Calculated properties

[transition-state theory on RPBE//r²SCAN+rVV10] otherwise H-saturated Ge(001)(2×1), reaction C3H7* → H* + C3H6(g) (β-hydride elimination; the group's β H atom goes to the Ge atom that bore the alkyl) at the two atoms of one dimer (Ge-C3H7 and Ge-H), 2.56 nm² surface cell (remark: not checked against measurements): log₁₀ of the first-order rate constant for barrier crossing at 300 °C, in s⁻¹ = -11.7, log₁₀ of the first-order rate constant for barrier crossing at 400 °C, in s⁻¹ = -7.9, log₁₀ of the first-order rate constant for barrier crossing at 500 °C, in s⁻¹ = -5.1
[transition-state theory on HSE06-D3(BJ)//r²SCAN+rVV10] hydroxylated hexagonal La2O3(0001), with 10.0 OH per nm², reaction O-H* + O-AlEt2* → (O)2AlEt* + C2H6 (later ligand exchange; following O-H* + AlEt3 → O-AlEt2* + C2H6; the grafted Al is bonded to one O and one OH of the surface), 1.20 nm² cell (remark: r2SCAN+rVV10 missed its lab check on barriers; may be largely strain; other bonds change too): log₁₀ of the first-order rate constant for barrier crossing at 100 °C, in s⁻¹ = -0.7, log₁₀ of the first-order rate constant for barrier crossing at 200 °C, in s⁻¹ = 2.2, log₁₀ of the first-order rate constant for barrier crossing at 300 °C, in s⁻¹ = 4.1, log₁₀ of the first-order rate constant for barrier crossing at 400 °C, in s⁻¹ = 5.4